{"compound": "monoclinic HfO2", "space_group": "P21/c", "system": "Lu on Hf's site next to Ta on Hf's site, charge +1, spin 1/2, about C1 symmetry, nucleus: O with 3 Hf at 2.03 to 2.16 Å, 2.74 Å from the atom with the most spin", "method": "r2SCAN on HSE06 geometries", "remark": "in a test radical the isotropic part was over 25% off the all-electron value", "a_iso(¹⁷O) [MHz]": -13.8, "axial component of the ¹⁷O hyperfine tensor, (A∥ − A_iso)/2 [MHz]": -13.6}